Calculated properties

Sr3Nb4O12 (space group Im-3), substitutional tantalum on the niobium site, 1 out of 8 by DFT (PBEsol) → substitution energy E_sub -0.5 eV